Simulation summary

| Formula | Space group | Case | Functional | Mean isomer shift against CaSnO3 or SnO2 [mm/s] |
|---|---|---|---|---|
| BaRhSn$_5$ | P4/mmm, No. 123 | recoil-free γ-ray resonance absorption by tin-119 | r2SCAN | 2.42 |
| Y$_2$PtSn$_4$ | Amm2, No. 38 | recoil-free γ-ray resonance absorption by tin-119 | r2SCAN | 1.94 |
| Ca$_3$Sn$_4$ | Immm, No. 71 | recoil-free γ-ray resonance absorption by tin-119 | r2SCAN | 2.09 |
| Sr$_3$Sn$_2$As$_4$ | P2$_1$/c, No. 14 | recoil-free γ-ray resonance absorption by tin-119 | r2SCAN+rVV10 | 1.86 |
| RhPd$_2$PtSn$_2$ | Pmc2$_1$, No. 26 | recoil-free γ-ray resonance absorption by tin-119 | r2SCAN | 1.44 |
| YNbPt$_2$Sn$_2$ | Pmn2$_1$, No. 31 | recoil-free γ-ray resonance absorption by tin-119 | r2SCAN | 1.56 |
| Y4RhSn8 | Pmm2 | 119Sn Mössbauer spectrum | r2SCAN | 2.07 |
| Pb$_3$Sn$_4$S$_8$ | C2/m, No. 12 | recoil-free γ-ray resonance absorption by tin-119 | r2SCAN+rVV10 | 3.20 |
| Ba4Sn9Bi3 | P63/mmc | 119Sn Mössbauer spectrum | r2SCAN | 2.47 |
| Ca2RhIr3Sn4 | P-4m2 | 119Sn Mössbauer spectrum | r2SCAN | 1.57 |
| Rh2CuSn2 | Pmma | 119Sn Mössbauer spectrum | r2SCAN | 1.66 |
| ErFe6Sn6 | Cmcm, No. 63 | tin-119 Mössbauer spectra | r2SCAN | 1.76 |